When an In atom (bonded to 6 O; 3.64 Å from the defect) at interstitial H (charge -1; as H on metal; nearest metals Zn at 1.6 Å, Zn at 1.8 Å, In at 2.7 Å, In at 2.7 Å and Zn at 3.2 Å) in amorphous InGaZnO₄ is calculated with LAK on r2SCAN geometries (remark: such values missed their lab check, which had only other elements; a learned potential made the glass; usually not the lowest form at this charge; includes a lasting rearrangement of the glass; the sign means little, as η is near 1), the indium-115 quadrupolar coupling C_Q is 267 MHz.